Ir2GaAl3 (Pmc21); DFT-r2SCAN; ⟨q_Bader⟩(Ir) -3.25 e; ⟨q_Bader⟩(Ga) 0.41 e; ⟨q_Bader⟩(Al) 2.03 e
Cs2Pd2ThTe4 (C2/m); r2SCAN+rVV10; mean Bader atomic volume of cesium 38.5 Å³; mean Bader atomic volume of palladium 22.1 Å³; mean Bader atomic volume of thorium 23.4 Å³; mean Bader atomic volume of tellurium 40.3 Å³
Ag1 Ca1 F6 Na2 (P1, triclinic); DFT-HSE06; calculated direct band gap 2.92 eV
Mg8Al (I4/mmm); DFT-r2SCAN; interband contribution to ε_2 at 0.5 eV 165; interband contribution to ε_2 at 0.75 eV 72; interband contribution to ε_2 at 1 eV 46; interband contribution to ε_2 at 1.25 eV 57; interband contribution to ε_2 at 1.5 eV 30; interband contribution to ε_2 at 2 eV 10
Mg1 Mn1 O4 Sn1 (Imma, orthorhombic); r2SCAN+U shifted to the HSE06 gap; static index of refraction (electronic only) 1.86; high-frequency relative permittivity 3.47; index of refraction n for 589 nm light 1.90; optical birefringence (λ → ∞) 0.032; birefringence at 589 nm 0.034; photon energy hν at the 1 per micron onset of direct absorption 3.45 eV
Cu2 In1 Se4 Zn1 (I-42m, tetragonal); DFT-r2SCAN; product of resistivity and electron mean free path along the least favourable axis 26.8 ×10⁻¹⁶ Ω m²
Ni6 Sn1 V1 (P4/mmm, tetragonal); DFT-r2SCAN; N(E_F) 0.60 per eV per atom
Sc4Ir3Al (P4/mmm); DFT-r2SCAN; mean Bader atomic volume of scandium 10.0 Å³; mean Bader atomic volume of iridium 26.3 Å³; mean Bader atomic volume of aluminum 18.1 Å³
TaNb15 (Cmmm); DFT-r2SCAN; λ at the reflectance dip 580 nm; reflectance at the dip minimum 52 %
Au6 Ni1 Zn5 (Immm, orthorhombic); DFT-r2SCAN; CIELAB lightness L* 88; CIELAB a* 1; b* 9; CIELAB chroma 9
ordered Cs0.5Li0.5PuF4 (P2/m, monoclinic); DFT-r2SCAN; shortest Li–F bond length 1.80 angstrom; shortest Pu–F bond length 2.30 angstrom; shortest Cs–F bond length 2.88 angstrom
Mg2ZnNiO4 (P2/m); r2SCAN+U; electric field gradient V_zz at Zn -0.21 ×10²¹ V/m²; asymmetry parameter of the electric field gradient at Zn 0.45; Zn quadrupolar coupling constant C_Q (absolute value) 0.606 MHz; position of the highest-frequency peak in the zinc NQR spectrum 0.175 MHz; electric field gradient V_zz at Ni 0.072 ×10²¹ V/m²; asymmetry parameter of the electric field gradient at Ni 0.57
Au4ZnIn (P21/m); DFT-r2SCAN; optical dielectric constant (real part, 633 nm) -19; imaginary part of the relative permittivity at 633 nm 14
CuAu (Pm-3m); DFT-r2SCAN; optical absorption per unit volume of a small spherical particle in water between 400 and 700 nm 32 μm²/μm³; optical absorption per unit volume of a small spherical particle in water between 700 and 1350 nm 1.2 μm²/μm³
Cs1 K1 Pt1 S2 (Imm2, orthorhombic); r2SCAN+rVV10; enthalpy of formation -1.09 eV atom⁻¹
Mn2 Pt9 Sb1 (P4/mmm, tetragonal); DFT-r2SCAN; Mn-3d N(E_F) per eV per Mn atom 0.20; Pt-5d N(E_F) per eV per Pt atom 0.76; Sb-5s N(E_F) per eV per Sb atom 0.049; Sb-5p N(E_F) per eV per Sb atom 0.21
Al1 Li2 Rh1 (F-43m, cubic); DFT-r2SCAN; λ at the reflectance dip 700 nm; reflectance at the dip minimum 63 %
Au1 Fe2 Pt9 (P4/mmm, tetragonal); DFT-r2SCAN; volume magnetization μ_0M 0.64 T; DOS spin polarization at E_F -6 %
isokite (CaMg(PO4)F); DFT-r2SCAN; mean Bader atomic volume of calcium 11.9 Å³; mean Bader atomic volume of magnesium 4.5 Å³; mean Bader atomic volume of phosphorus 2.8 Å³; mean Bader atomic volume of oxygen 14.8 Å³; mean Bader atomic volume of fluorine 12.6 Å³
Ba2 Ga5 Pd3 (Ibam, orthorhombic); DFT-r2SCAN; enthalpy of formation -0.65 eV atom⁻¹
Y2Pt2Zn15 (R-3m); DFT-r2SCAN; N(E_F) 0.38 per eV per atom
Lu1 Rb1 S3 Zn1 (Cmcm, orthorhombic); r2SCAN+rVV10; bandgap pressure coefficient α_P -66.3 meV/GPa; calculated V(dE_g/dV) 2.21 eV; calculated slope of the minimum direct gap vs. ln(V/V_0) 1.54 eV; bulk modulus 33.3 GPa
FeSn2F6 (P-1); r2SCAN+U+rVV10; electron effective mass m* 1.10 m_e
Ga1 Ge1 Sr2 Te5 (Cmc21, orthorhombic); r2SCAN+rVV10; electric field gradient V_zz at Ga 2.57 ×10²¹ V/m²; asymmetry parameter of the electric field gradient at Ga 0.68; Ga quadrupolar coupling constant C_Q (absolute value) 10.6 MHz; position of the highest-frequency peak in the gallium NQR spectrum 5.71 MHz; electric field gradient V_zz at Ge -5.34 ×10²¹ V/m²; asymmetry parameter of the electric field gradient at Ge 0.22